DFT results

Compound & Space group & Case & Method & Remark & Result \\
\hline
AlHg$_2$AuS$_4$ & I-42m & cell parameters taken from AgHg$_2$AlS$_4$ & PBEsol & without LO-TO splitting & highest Γ-point phonon frequency 405 1/cm \\
orthorhombic zinc silicon nitride & - & [001]–[100] shear strain: +5.4% & PBEsol & - & ε$_s$ 9.8 \\
V2PdCu & P4/mmm & - & HSE06 & - & E$_f$ 0.01 eV atom⁻¹ \\
AgSnGaF6 & P3 & -3% biaxial strain in the (0001) plane & r²SCAN & - & cell volume per atom 13.3 Å3/atom \\
ZnCdMgSe$_2$S & C2 & - & r²SCAN & - & cell volume per atom 24.7 Å3/atom \\
CuSrGe & P6$_3$/mmc & - & LDA & - & density of electronic states g(E) within roughly 0.2 eV on either side of the Fermi level 0.794 states/eV per atom \\
NiFeRe & P3m1 & - & PBEsol+DMFT & not the ground state & largest local d moment surviving at long times in the paramagnet 1.009 Bohr magnetons; max. instantaneous d moment 2.101 Bohr magnetons; quasiparticle mass enhancement 1.946 \\
Cu$_3$Y$_2$LaO$_6$ & C2/m & - & r²SCAN & - & E$_f$ -2.60 eV atom⁻¹ \\